Calculated properties

formula  system  theory  remark  initial-state O 1s binding-energy shift (relative to its element's mean in the defect-free film) [eV]  initial-state O 1s binding-energy shift (relative to the same atom without the defect) [eV]
amorphous In-Ga-Zn oxide (In:Ga:Zn = 1:1:2)  O atom (bonded to 2 Ga and 1 Zn; 1.67 Å from the defect) at interstitial H (charge -1; as a hydroxyl; nearest metals Zn at 2.4 Å, Zn at 2.5 Å, Zn at 2.5 Å, Ga at 2.5 Å and Zn at 2.9 Å)  r²SCAN  not checked against measurements; a learned potential made the glass; it may ionize in a larger cell; metals trap two of the electrons, and in HSE06 such forms are almost never as stable as charge +1; without the cell's charged background, about 0.2 eV higher per unit of positive charge; with the core hole its sign may differ  0.61  0.47
amorphous Ga-Zn mixed oxide with a molar Ga-to-Zn ratio of 2:1  O atom (bonded to 3 Ga; 2.61 Å from the defect) at an O vacancy (charge 0; the missing O was bonded to 2 Ga and 1 Zn; nearest metals Ga at 1.2 Å, Ga at 1.5 Å, Zn at 2.7 Å, Ga at 3.5 Å and Zn at 3.6 Å)  r²SCAN  not checked against measurements; a learned potential made the glass; includes a lasting rearrangement of the glass; with the core hole its sign may differ  0.62  -0.02
amorphous oxide with a metal composition of In:Ga:Zn = 2:1:3  O atom (bonded to 1 In, 1 Ga and 2 Zn; 2.88 Å from the defect) at interstitial H (charge -1; as a hydroxyl; nearest metals Zn at 2.3 Å, Zn at 2.4 Å, Zn at 2.5 Å, Zn at 2.6 Å and In at 2.8 Å)  r²SCAN  not checked against measurements; a learned potential made the glass; metals trap two of the electrons, and in HSE06 such forms are almost never as stable as charge +1; includes a lasting rearrangement of the glass; without the cell's charged background, about 0.2 eV higher per unit of positive charge; with the core hole its sign may differ  0.49  0.28
amorphous Ga-Zn mixed oxide with a molar Ga-to-Zn ratio of 1:1  O atom (bonded to 3 Ga; to 2 Ga and 1 Zn without the defect; 3.98 Å from the defect) at an O vacancy (charge +2; the missing O was bonded to 2 Ga and 1 Zn; nearest metals Zn at 1.6 Å, Ga at 2.2 Å, Ga at 2.6 Å, Zn at 3.2 Å and Ga at 3.3 Å)  r²SCAN  not checked against measurements; a learned potential made the glass; includes a lasting rearrangement of the glass; without the cell's charged background, about 0.2 eV higher per unit of positive charge; with the core hole its sign may differ  0.65  0.58
amorphous Ga-Zn mixed oxide with a molar Ga-to-Zn ratio of 5:1  O atom (bonded to 2 Ga and 1 Zn; 2.43 Å from the defect) at an O vacancy with one H 2.2 Å away (charge -1; as H on metal; the missing O was bonded to 2 Ga and 1 Zn; the metals nearest to the vacant site are Ga at 1.4 Å, Ga at 1.6 Å, Zn at 2.4 Å, Ga at 2.7 Å and Zn at 3.1 Å)  r²SCAN  not checked against measurements; a learned potential made the glass; metals trap two of the electrons; without the cell's charged background, about 0.2 eV higher per unit of positive charge; with the core hole its sign may differ  0.08  0.36
amorphous In-Ga mixed oxide with a molar In-to-Ga ratio of 2:1  O atom (bonded to 3 In; 3.80 Å from the defect) at two interstitial H from a split H2 (charge 0; as one H on metal and a hydroxyl; the metals nearest to either H are In at 1.7 Å, Ga at 2.5 Å, In at 2.7 Å, In at 2.8 Å and In at 3.0 Å)  r²SCAN  not checked against measurements; a learned potential made the glass; with the core hole its sign may differ  -0.33  0.07
amorphous In-Ga mixed oxide with a molar In-to-Ga ratio of 1:2  O atom (bonded to 2 In and 1 Ga; to 1 In and 2 Ga without the defect; 2.37 Å from the defect) at an O vacancy (charge +2; the missing O was bonded to 2 In and 1 Ga; nearest metals Ga at 2.1 Å, In at 2.2 Å, In at 2.4 Å, Ga at 2.9 Å and Ga at 3.4 Å)  r²SCAN  not checked against measurements; a learned potential made the glass; without the cell's charged background, about 0.2 eV higher per unit of positive charge; with the core hole its sign may differ  -0.34  -0.16
amorphous oxide with a metal composition of In:Ga:Zn = 10:1:1  O atom (bonded to 3 In and 1 Zn; 2.81 Å from the defect) at an O vacancy holding one H (charge +1; as H on metal; the missing O was bonded to 3 In and 1 Ga; nearest metals Ga at 1.8 Å, In at 2.2 Å, In at 2.5 Å, In at 2.8 Å and In at 3.6 Å)  r²SCAN  not checked against measurements; a learned potential made the glass; the structure isn't a minimum in HSE06; without the cell's charged background, about 0.2 eV higher per unit of positive charge; with the core hole its sign may differ  0.67  -0.11
amorphous In-Ga oxide (In:Ga = 1:5)  O atom (bonded to 1 In and 2 Ga; 3.04 Å from the defect) at an O vacancy (charge +2; the missing O was bonded to 3 Ga; nearest metals Ga at 1.8 Å, Ga at 2.0 Å, Ga at 2.3 Å, Ga at 2.5 Å and Ga at 3.2 Å)  r²SCAN  not checked against measurements; a learned potential made the glass; includes a lasting rearrangement of the glass; without the cell's charged background, about 0.2 eV higher per unit of positive charge; with the core hole its sign may differ  -0.35  -0.53
amorphous In-Zn mixed oxide with a molar In-to-Zn ratio of 1:1  O atom (bonded to 1 In and 3 Zn; 2.90 Å from the defect) at an O vacancy (charge +2; the missing O was bonded to 1 In and 2 Zn; nearest metals Zn at 2.1 Å, Zn at 2.1 Å, In at 2.5 Å, In at 3.4 Å and Zn at 3.5 Å)  r²SCAN  not checked against measurements; a learned potential made the glass; without the cell's charged background, about 0.2 eV higher per unit of positive charge; with the core hole its sign may differ  0.06  0.39
amorphous oxide with a metal composition of In:Ga:Zn = 1:4:1  O atom (bonded to 3 Ga; 3.57 Å from the defect) at interstitial H (charge -1; as H on metal; nearest metals Ga at 1.7 Å, Zn at 1.8 Å, Ga at 2.8 Å, Ga at 3.0 Å and Ga at 3.1 Å)  r²SCAN  not checked against measurements; a learned potential made the glass; usually not the lowest form at this charge; without the cell's charged background, about 0.2 eV higher per unit of positive charge; with the core hole its sign may differ  0.13  -0.35
amorphous oxide with a metal composition of In:Ga:Zn = 2:3:1  O atom (bonded to 1 In and 2 Ga; 2.71 Å from the defect) at interstitial H (charge +1; as a hydroxyl; nearest metals Ga at 2.4 Å, Ga at 2.5 Å, Ga at 2.9 Å, Ga at 2.9 Å and In at 3.4 Å)  r²SCAN  not checked against measurements; a learned potential made the glass; without the cell's charged background, about 0.2 eV higher per unit of positive charge; with the core hole its sign may differ  0.11  0.21
amorphous oxide with a metal composition of In:Ga:Zn = 4:1:1  O atom (bonded to 3 In; 2.70 Å from the defect) at an O vacancy holding two H (charge 0; as two H on metals; the missing O was bonded to 3 In; nearest metals In at 2.1 Å, In at 2.2 Å, In at 2.2 Å, In at 3.0 Å and In at 3.4 Å)  r²SCAN  not checked against measurements; a learned potential made the glass; with the core hole its sign may differ  -0.42  -0.24
amorphous InGaZnO₄ with a low mass density of 5.53 g cm⁻³  O atom (bonded to 1 In, 1 Ga and 1 Zn; 3.34 Å from the defect) at an O vacancy with one H 2.5 Å away (charge -1; as H on metal; the missing O was bonded to 4 In; the metals nearest to the vacant site are In at 1.9 Å, In at 2.0 Å, In at 2.5 Å, In at 2.7 Å and Ga at 3.6 Å)  r²SCAN  not checked against measurements; a learned potential made the glass; metals trap two of the electrons, and in HSE06 such forms are almost never as stable as charge +1; includes a lasting rearrangement of the glass; without the cell's charged background, about 0.2 eV higher per unit of positive charge; with the core hole its sign may differ  -0.56  -0.27
amorphous oxide with a metal composition of In:Ga:Zn = 1:1:4  O atom (bonded to 2 In and 2 Zn; 2.90 Å from the defect) at an O vacancy holding two H (charge 0; as two H on metals; the missing O was bonded to 2 In and 2 Zn; nearest metals In at 2.0 Å, Zn at 2.1 Å, Zn at 2.2 Å, In at 2.9 Å and Ga at 3.1 Å)  r²SCAN  not checked against measurements; a learned potential made the glass; with the core hole its sign may differ  -0.52  -0.18
amorphous In-Zn mixed oxide with a molar In-to-Zn ratio of 1:3  O atom (bonded to 1 In and 3 Zn; 2.94 Å from the defect) at interstitial H (charge -1; as H on metal; nearest metals In at 1.8 Å, Zn at 2.5 Å, Zn at 2.6 Å, Zn at 2.7 Å and Zn at 3.2 Å)  r²SCAN  not checked against measurements; a learned potential made the glass; usually not the lowest form at this charge; without the cell's charged background, about 0.2 eV higher per unit of positive charge; with the core hole its sign may differ  0.17  -0.02
amorphous In-Zn mixed oxide with a molar In-to-Zn ratio of 5:1  O atom (bonded to 3 In; 3.31 Å from the defect) at an O vacancy (charge 0; the missing O was bonded to 3 In; nearest metals In at 1.6 Å, In at 1.9 Å, In at 2.1 Å, In at 3.6 Å and In at 3.6 Å)  r²SCAN  not checked against measurements; a learned potential made the glass; with the core hole its sign may differ  -0.29  -0.17
amorphous In-Ga oxide (In:Ga = 3:1)  O atom (bonded to 2 In and 1 Ga; 1.56 Å from the defect) at interstitial H (charge -1; as a hydroxyl; nearest metals Ga at 2.7 Å, Ga at 2.7 Å, In at 2.8 Å, In at 2.8 Å and Ga at 3.2 Å)  r²SCAN  not checked against measurements; a learned potential made the glass; metals trap two of the electrons, and in HSE06 such forms are almost never as stable as charge +1; includes a lasting rearrangement of the glass; without the cell's charged background, about 0.2 eV higher per unit of positive charge; with the core hole its sign may differ  0.35  0.30
amorphous oxide with a metal composition of In:Ga:Zn = 3:2:1  O atom (bonded to 1 In, 2 Ga and 1 Zn; 3.92 Å from the defect) at interstitial H (charge -1; as a hydroxyl; nearest metals In at 2.6 Å, Zn at 2.6 Å, In at 2.7 Å, Ga at 2.8 Å and Ga at 3.0 Å)  r²SCAN  not checked against measurements; a learned potential made the glass; it may ionize in a larger cell; metals trap two of the electrons, and in HSE06 such forms are almost never as stable as charge +1; without the cell's charged background, about 0.2 eV higher per unit of positive charge; with the core hole its sign may differ  0.32  0.00
amorphous In-Zn mixed oxide with a molar In-to-Zn ratio of 1:5  O atom (bonded to 2 In and 2 Zn; 3.57 Å from the defect) at an O vacancy (charge 0; the missing O was bonded to 1 In and 3 Zn; nearest metals In at 2.1 Å, Zn at 2.2 Å, Zn at 2.5 Å, Zn at 2.7 Å and Zn at 3.1 Å)  r²SCAN  not checked against measurements; a learned potential made the glass; it may ionize in a larger cell; with the core hole its sign may differ  0.00  -0.12
amorphous oxide with a metal composition of In:Ga:Zn = 3:1:2  O atom (neighbours Ga at 1.83 Å (which has 4 O), Ga at 1.96 Å (4 O), In at 2.16 Å (4 O); 2.37 Å from the defect) at interstitial H (charge -1; as H on metal; nearest metals Ga at 1.7 Å, In at 1.9 Å, In at 2.3 Å, Zn at 3.2 Å and Ga at 3.5 Å)  r²SCAN  not checked against measurements; a learned potential made the glass; usually not the lowest form at this charge; without the cell's charged background, about 0.2 eV higher per unit of positive charge; with the core hole its sign may differ  0.22  -0.52
amorphous oxide with a metal composition of In:Ga:Zn = 1:2:1  O atom (bonded to 1 In, 1 Ga and 2 Zn; 3.27 Å from the defect) at interstitial H (charge +1; as a hydroxyl; nearest metals Ga at 2.5 Å, Ga at 2.5 Å, Zn at 2.9 Å, In at 3.0 Å and In at 4.0 Å)  r²SCAN  not checked against measurements; a learned potential made the glass; includes a lasting rearrangement of the glass; without the cell's charged background, about 0.2 eV higher per unit of positive charge; with the core hole its sign may differ  0.29  0.18
amorphous In₂O₃ (a-In₂O₃)  O atom (bonded to 4 In; 3.64 Å from the defect) at an O vacancy (charge +2; the missing O was bonded to 3 In; nearest metals In at 2.3 Å, In at 2.4 Å, In at 3.3 Å, In at 3.4 Å and In at 4.0 Å)  r²SCAN  not checked against measurements; a learned potential made the glass; includes a lasting rearrangement of the glass; without the cell's charged background, about 0.2 eV higher per unit of positive charge; with the core hole its sign may differ  0.28  0.04
amorphous oxide with a metal composition of In:Ga:Zn = 3:1:1  O atom (bonded to 3 In and 1 Zn; 3.39 Å from the defect) at interstitial H (charge -1; as a hydroxyl; nearest metals Zn at 2.5 Å, In at 2.6 Å, In at 2.6 Å, Ga at 2.6 Å and In at 2.9 Å)  r²SCAN  not checked against measurements; a learned potential made the glass; metals trap two of the electrons, and in HSE06 such forms are almost never as stable as charge +1; includes a lasting rearrangement of the glass; without the cell's charged background, about 0.2 eV higher per unit of positive charge; with the core hole its sign may differ  -0.36  -0.41
amorphous In-Ga mixed oxide with a molar In-to-Ga ratio of 1:1  O atom (bonded to 3 Ga; 2.53 Å from the defect) at interstitial H (charge -1; as H on metal; nearest metals Ga at 1.7 Å, In at 1.9 Å, Ga at 2.9 Å, Ga at 3.0 Å and In at 3.5 Å)  r²SCAN  not checked against measurements; a learned potential made the glass; usually not the lowest form at this charge; without the cell's charged background, about 0.2 eV higher per unit of positive charge; with the core hole its sign may differ  0.06  -0.34
amorphous Ga₂O₃ (a-Ga₂O₃)  O atom (bonded to 3 Ga; 2.48 Å from the defect) at an O vacancy (charge +2; the missing O was bonded to 4 Ga; nearest metals Ga at 2.1 Å, Ga at 2.1 Å, Ga at 2.3 Å, Ga at 2.4 Å and Ga at 3.1 Å)  r²SCAN  not checked against measurements; a learned potential made the glass; without the cell's charged background, about 0.2 eV higher per unit of positive charge; with the core hole its sign may differ  0.81  0.87
amorphous In-Zn mixed oxide with a molar In-to-Zn ratio of 1:2  O atom (bonded to 1 In and 4 Zn; to 1 In and 3 Zn without the defect; 2.97 Å from the defect) at interstitial H (charge -1; as a hydroxyl; nearest metals Zn at 2.4 Å, In at 2.5 Å, Zn at 2.6 Å, In at 2.7 Å and Zn at 2.7 Å)  r²SCAN  not checked against measurements; a learned potential made the glass; it may ionize in a larger cell; metals trap two of the electrons, and in HSE06 such forms are almost never as stable as charge +1; without the cell's charged background, about 0.2 eV higher per unit of positive charge; with the core hole its sign may differ  0.08  0.01
amorphous oxide with a metal composition of In:Ga:Zn = 1:3:2  O atom (neighbours Ga at 1.81 Å (which has 5 O), Zn at 1.87 Å (5 O), Zn at 2.01 Å (4 O); 3.03 Å from the defect) at an O vacancy holding one H (charge +1; as H on metal; the missing O was bonded to 3 Ga; nearest metals Ga at 1.8 Å, Ga at 1.8 Å, Ga at 3.3 Å, Ga at 3.4 Å and Ga at 3.4 Å)  r²SCAN  not checked against measurements; a learned potential made the glass; without the cell's charged background, about 0.2 eV higher per unit of positive charge; with the core hole its sign may differ  -0.81  -0.66
amorphous In-Ga-Zn oxide (In:Ga:Zn = 5:1:3)  O atom (bonded to 4 In; 2.70 Å from the defect) (the lower in shift of 2 such) at an O vacancy holding one H (charge -1; as H on metal; the missing O was bonded to 4 In; nearest metals In at 1.8 Å, In at 1.9 Å, In at 2.1 Å, In at 2.8 Å and Ga at 3.7 Å)  r²SCAN  not checked against measurements; a learned potential made the glass; it may ionize in a larger cell; metals trap two of the electrons, and in HSE06 such forms are almost never as stable as charge +1; without the cell's charged background, about 0.2 eV higher per unit of positive charge; with the core hole its sign may differ  -0.10  -0.02
amorphous Ga-Zn mixed oxide with a molar Ga-to-Zn ratio of 1:2  O atom (bonded to 1 Ga and 2 Zn; 3.41 Å from the defect) at interstitial H (charge -1; as a hydroxyl; nearest metals Ga at 2.5 Å, Zn at 2.6 Å, Ga at 2.7 Å, Zn at 2.7 Å and Zn at 2.7 Å)  r²SCAN  not checked against measurements; a learned potential made the glass; metals trap two of the electrons, and in HSE06 such forms are almost never as stable as charge +1; without the cell's charged background, about 0.2 eV higher per unit of positive charge; with the core hole its sign may differ  -0.13  -0.12
amorphous Ga-Zn mixed oxide with a molar Ga-to-Zn ratio of 1:5  O atom (bonded to 1 Ga and 2 Zn; 1.84 Å from the defect) at interstitial H (charge -1; as a hydroxyl; nearest metals Zn at 2.4 Å, Zn at 2.5 Å, Zn at 2.5 Å, Zn at 2.6 Å and Ga at 2.8 Å)  r²SCAN  not checked against measurements; a learned potential made the glass; metals trap two of the electrons, and in HSE06 such forms are almost never as stable as charge +1; includes a lasting rearrangement of the glass; without the cell's charged background, about 0.2 eV higher per unit of positive charge; with the core hole its sign may differ  0.73  0.47
amorphous In-Zn mixed oxide with a molar In-to-Zn ratio of 2:1  O atom (bonded to 2 In and 2 Zn; 2.92 Å from the defect) at interstitial H (charge -1; as H on metal; nearest metals Zn at 1.8 Å, In at 1.9 Å, Zn at 2.3 Å, Zn at 2.9 Å and In at 3.5 Å)  r²SCAN  not checked against measurements; a learned potential made the glass; usually not the lowest form at this charge; without the cell's charged background, about 0.2 eV higher per unit of positive charge; with the core hole its sign may differ  0.17  0.03